DFT results

[DFT (r2SCAN)] K₂ZnZr₂F₁₂·6H₂O (space group No. 14): ΔEf = -2.31 eV/atom
[r2SCAN+rVV10] GaLaSr₂O (space group No. 123): ΔEf = -1.44 eV/atom
[r2SCAN+U+rVV10] CuTlK₂Br₅ (space group No. 36): ΔEf = -1.21 eV/atom
[DFT (r2SCAN)] PtPd₄Mn₃ (space group No. 65): ΔEf = -0.50 eV/atom
[r2SCAN+rVV10] C₁₆H₆O₈Pb₂ (space group No. 12): ΔEf = -0.53 eV/atom
[DFT (r2SCAN)] Sr2PdZn6 (space group P-3m1): ΔEf = -0.28 eV/atom
[DFT (r2SCAN)] AlZn₂La₃ (space group No. 123): ΔEf = -0.34 eV/atom
[DFT (r2SCAN)] HgBa₂O₃ (space group No. 166): ΔEf = -2.10 eV/atom